Simulation summary

clean W(110) vs. a-Si3N4 bearing 4.3 NH2/nm² and 4.3 NH/nm², initial uptake of HfCl4 after the inhibitor thiophene (100 Pa; a layer with a one-molecule gap in each cell wherever it stays), precursor at 10 Pa; transition-state theory on r2SCAN+rVV10 (no better than guessing on published processes) (remark: this method missed its lab check on sticking probabilities; first steps on ideal surfaces, not a film's selectivity; one patch of a glass that a learned potential made; the slab has a lower form; this approach missed its lab check on selectivity; uptake on Si3N4 may be too high; uptake on W(110) may be too high); log10 of the uptake rate on W(110) over that on Si3N4 (150 °C) 0.0; log10 of the uptake rate on W(110) over that on Si3N4 (250 °C) 0.0; log10 of the uptake rate on W(110) over that on Si3N4 (350 °C) 0.0
amorphous InGaZnO4 surface with OH at an areal density of 6.9 nm⁻², surface Ga atom (bonded to 4 O, and to O of the adsorbate; 2.4 Å below the adsorbate-free surface's top heavy atom) beside intact adsorbed HCOOH, coverage 0.86 per nm²; r2SCAN ΔSCF on r2SCAN+rVV10 geometries (remark: its lab check passed, but had no case like this; one small patch, and a learned potential made the glass; the surface is metastable, as it has a lower form; its calibration, in a metal, may not carry over); core-level Ga 2p3/2 binding energy (from the vacuum level of the adsorbate-free surface, calibrated to one measured line) 1122.36 eV
bare Ru(0001), reaction Ru(EtCp)2 → Ru(EtCp)* + EtCp* (Ru(EtCp)2 = bis(ethylcyclopentadienyl)ruthenium), 1.01 nm² cell, gas at 10 Pa; transition-state theory on optB88-vdW//r2SCAN+rVV10 (remark: r2SCAN+rVV10 missed its lab check on sticking probabilities; a higher saddle may lie on the way; a structure isn't fully relaxed; crowded by its periodic images; the adsorbed molecule has a nearly broken bond; with estimated vibrations); log10 of the net rate per site in s⁻¹, ignoring competing reactions (150 °C) -2.5; log10 of the net rate per site in s⁻¹, ignoring competing reactions (250 °C) 0.4; log10 of the net rate per site in s⁻¹, ignoring competing reactions (350 °C) 2.4; log10 of the net rate per site in s⁻¹, ignoring competing reactions (450 °C) 3.7
Ti-doped polar orthorhombic Hf0.5Zr0.5O2 (Pca2₁) with Ti on 6.25% of cation sites, clamped to the polar phase's (111) plane at -3% biaxial strain, in its own lowest orientation, one quasi-random Hf15Zr15Ti2O64 cell; HSE06 on r2SCAN+rVV10 geometries (remark: not checked against measurements); highest filled level relative to the polar Pca21 film's (aligned at the anions) 0.00 eV; lowest empty level relative to the polar Pca21 film's (aligned at the anions) 0.00 eV